When the band of the bend of OH bonded to Si (mixed with the motion of the slab's own bonds; the lower in wavenumber of 2 such; one mode per cell) at the reacting site before the step O-H* + SiHCl3 → O-SiHCl2* + HCl on a-SiO2 surface at a coverage of 4.1 OH/nm² (cell area 1.5 nm²) is calculated with r2SCAN+rVV10 (remark: one small patch, and a learned potential made the glass; less sure, as it couples to atoms that were held), the proportion of the band due to the named motion is 70 %.

We ran r2SCAN+rVV10 on the band of the antisymmetric deformation of CH3 bonded to three Mo (mixed with the umbrella of CH3 bonded to three Mo; the lower in wavenumber of 2 such; one mode per cell) at the reacting site after the step InMe3 → InMe2* + Me* on bare (110)-oriented Mo (cell area 1.1 nm²) (remark: the product may have lower forms) and found that its proportion of the band due to the named motion is 79 %.

We ran r2SCAN+rVV10 on the band of the Si-N stretch of NH2 bonded to Si (mixed with the motion of the slab's own bonds; the lower in wavenumber of 2 such; one mode per cell) at the reacting site after the step N-H* + Hf(NEtMe)4 → N-Hf(NEtMe)3* + HNEtMe on β-Si3N4(0001) with 6.0 NH2 and 6.0 NH per nm² (1.5 nm² cell) (remark: the product may have lower forms; less sure, as it couples to atoms that were held) and found that its proportion of the band due to the named motion is 78 %.

We ran r2SCAN+rVV10 on the band of the rock of CH3 bonded to Si (mixed with the antisymmetric Si-C stretch of CH3 bonded to Si; the 2nd highest in wavenumber of 3 such; one mode per cell) at the reacting site after the step SiMe3Cl → SiMe3* + Cl* on bare TiN(100) (1.2 nm² cell) (remark: the product may have lower forms) and found that its proportion of the band due to the named motion is 49 %.

We ran r2SCAN+rVV10 on the band of the Hf-O stretch of OH bonded to Hf (mixed with the motion of the slab's own bonds; one mode per cell) at the reacting site before the step O-H* + HfBr4 → O-HfBr3* + HBr on hydroxylated m-HfO2(-111) surface (OH coverage: 2.3 nm⁻² terminal, 2.3 nm⁻² bridging) (cell area 1.3 nm²) (remark: less sure, as it couples to atoms that were held) and found that its proportion of the band due to the named motion is 53 %.

We ran r2SCAN+rVV10 on the band of the bend of SiH bonded to C and two Si (mixed with the antisymmetric Si-C stretch of C bonded to four Si; skeletal bend at C bonded to four Si; the lower in wavenumber of 2 such; one mode per cell) at the reacting site after the step SiH2Cl2(g) → SiHCl2* + H* (at the two atoms of one dimer (bare Si and bare C)) on bare Si(001) slab with the (2×1) reconstruction (cell area 2.4 nm²) (remark: the product may have lower forms; less sure, as it couples to atoms that were held) and found that its proportion of the band due to the named motion is 38 %.

We ran r2SCAN+rVV10 on the band of the skeletal bend at C bonded to three C and Pt (mixed with the rock of CH2 bonded to C and Ir; the 3rd highest in wavenumber of 3 such; one mode per cell) at the reacting site after the step Pt(MeCp)Me3 → C9H15Pt* + H* (Pt(MeCp)Me3 dissociates at a C-H bond of the ring's methyl) on bare (111)-oriented Ir (cell area 1.0 nm²) (remark: the product may have lower forms) and found that its proportion of the band due to the named motion is 28 %.

We ran r2SCAN+rVV10 on the band of the bend of OH bonded to two Zn (mixed with the bend of OH bonded to Ga; the higher in wavenumber of 2 such; one mode per cell) at the reacting site after the step O-HfCl3* + H2O → O-HfCl2(OH)* + HCl (earlier: HfCl4 binds at O-H and loses Cl as HCl) on a-InGaZnO4 surface at a coverage of 6.9 OH/nm² (cell area 1.2 nm²) (remark: one small patch, and a learned potential made the glass; other bonds also changed, which the equation doesn't show; the product may have lower forms) and found that its proportion of the band due to the named motion is 61 %.

When the band of the bend of CH bonded to two C and two Ta (mixed with the skeletal bend at CH bonded to two C and two Ta; the 8th highest in wavenumber of 9 such; one mode per cell) at the reacting site after the step RuCp2 → Ru(C5H5)* + C5H5* on bare Ta(110) (1.2 nm² cell) is calculated with r2SCAN+rVV10 (remark: the product may have lower forms), the proportion of the band due to the named motion is 50 %.

When the band of the bend of OH bonded to two Zr (mixed with the rock of CH3 bonded to Si; the lower in wavenumber of 2 such; 3 modes per cell) at the reacting site after the step O-H* + SiMe3(NMe2) → O-SiMe3* + HNMe2 on hydroxylated m-ZrO2(001) surface at a bridging OH coverage of 7.5 nm⁻² (cell area 1.1 nm²) is calculated with r2SCAN+rVV10 (remark: the product may have lower forms; less sure, as it couples to atoms that were held), the proportion of the band due to the named motion is 74 %.